- C1 Ge1 Si1 (space group Imm2, orthorhombic), +3% [100] uniaxial strain: hybrid DFT (HSE06) strain-induced change in total energy 10.64 meV per atom, applied uniaxial stress (σ > 0 for tension) 7.862 GPa
- α-ThSi2-type LaGe2, +1.5% [001] uniaxial strain: HSEsol strain-induced change in total energy 1.429 meV per atom, applied uniaxial stress (σ > 0 for tension) 1.552 GPa